{"compound": "Sc2GaN3", "space_group": "C2/c, No. 15", "system": "same cell size and shape as Sc2InN3", "method": "evGW0@r²SCAN", "calculated smallest direct gap [eV]": 2.396}
{"compound": "Nb3W3AlSn", "space_group": "R3, No. 146", "method": "GGA-PBEsol", "volume [Å³/atom]": 16.7}
{"compound": "inverse perovskite Sr3SnO", "method": "BEEF-vdW", "volume [Å³/atom]": 28.1}
{"compound": "gray tin (Sn)", "system": "+4.5% [110]/[001] shear strain", "method": "HSE12s", "density of states within about 0.2 eV of the Fermi level [states/eV per atom]": 0.026}